Computed values

We ran PET-MAD-S 1.6+D3(BJ) (machine-learned potential) on Ge4Te3SSe4 (P1) and found that its bulk modulus is 16 GPa.
When In4Ag3AuAs8 (P-1) is calculated with PET-MAD-S 1.6 (machine-learned potential) (remark: doubtful: it relaxed to a cell whose proportions differ from the given one's by over 8%), the bulk modulus is 43 GPa.